At the RPBE level, the (210) surface plane of NbNiSi in Pnma, no. 62 (remark: on (210), with the saddle 0.29 eV below the gas) shows a RPBE energy barrier for dissociative chemisorption of H2S(g) of 0.00 eV.
At the RPBE level, the (11-21) surface plane of BNi6Si2 in P-62m, no. 189 (remark: on the NiB side of (11−21)) shows a RPBE energy barrier for dissociative chemisorption of H2S(g) of 0.00 eV.
According to RPBE, the (114) surface of ZrAl3-type Pd3In in I4/mmm (remark: on (114), with the saddle 0.12 eV below the gas) has a RPBE energy barrier for dissociative chemisorption of H2S(g) of 0.00 eV.
According to RPBE, the (110) surface of Co2ZnGe in Fm-3m (remark: on (110), S nearest to Co, H to Zn) has a RPBE energy barrier for dissociative chemisorption of H2S(g) of 0.04 eV.